DFT results

ScSO (Cmce, orthorhombic) was studied in r²SCAN+rVV10 (remark: doubtful), where its conduction-band effective mass equals 0.72 m0.